{"compound": "monoclinic Zr2WTiTe8", "space_group": "No. 12", "system": "ε_biax = -3% in the (100) plane", "method": "r2SCAN+rVV10", "cell parameter a [Å]": 13.83, "lattice constant b [Å]": 7.408, "cell parameter along the c axis [Å]": 6.395, "D_calc [g/cm^3]": 7.274, "mean NN distance [Å]": 2.781, "min. Zr–1NN distance [Å]": 2.839}
{"compound": "orthorhombic Y2ScZn6Al6", "space_group": "No. 69", "method": "PET-OMat-S (machine-learned potential)", "atomic volume [Å³/atom]": 18}
{"compound": "hexagonal Sc3YN2", "space_group": "No. 194", "system": "+2.4% biaxial strain parallel to (0001), zero out-of-plane strain", "method": "r²SCAN", "mean NN distance [Å]": 2.431, "min. N–1NN distance [Å]": 2.232, "longest N bond length in the first coordination shell [Å]": 2.335}
{"compound": "monoclinic Sr2SnH8", "space_group": "No. 12", "method": "HSE06", "atomic volume [Å³/atom]": 15}
{"compound": "SrMg2Au2Pb2", "space_group": "R-3m", "method": "PET-MAD-S 1.6 (machine-learned potential)", "elastic constant C44 [GPa]": 17.14, "Poisson's ratio (Hill)": 0.308, "polycrystalline longitudinal sound velocity [km s⁻¹]": 2.708, "transverse sound velocity vt of the polycrystalline aggregate [km s⁻¹]": 1.426, "θD from the mean sound velocity [K]": 162.5}
{"compound": "Fe13Co2", "space_group": "C2/m", "method": "PET-OMat-S (machine-learned potential)", "frequency of the lowest Γ-point optical mode (negative values denote imaginary frequencies) [cm^-1]": 154.7}
{"compound": "trigonal CdHg3Zn4S8", "space_group": "No. 156", "method": "PBEsol", "conduction-band effective mass [m0]": 0.07}
{"compound": "rhombohedral Mo6Pt7", "space_group": "No. 166", "method": "EAM (force field)", "remark": "doubtful: the cell is unstable against strain in DFT", "elastic constant C44 [GPa]": 70.64, "Poisson's ratio (Hill)": 0.348, "polycrystalline longitudinal sound velocity [km s⁻¹]": 4.665, "transverse sound velocity vt of the polycrystalline aggregate [km s⁻¹]": 2.251, "θD from the mean sound velocity [K]": 300.1}
{"compound": "rhombohedral GeC (germanium carbide)", "space_group": "No. 160", "method": "PET-OMat-S+D3(BJ) (machine-learned potential)", "atomic volume [Å³/atom]": 12}
{"compound": "Sn4Pb2STe5", "space_group": "P3m1", "system": "+1.5% uniaxial strain along [11-20]", "method": "PBE0", "theoretical minimum direct band gap [eV]": 1.127}
{"compound": "NiPtAgCuAl4", "space_group": "Pmm2", "method": "SevenNet-l3i5 (machine-learned potential)", "frequency of the lowest Γ-point optical mode (negative values denote imaginary frequencies) [cm^-1]": 64.16}
{"compound": "triclinic C20H17ClN2O4", "space_group": "No. 1", "method": "LDA", "remark": "doubtful", "reciprocal of the direction-averaged inverse hole effective mass [m0]": 4.730}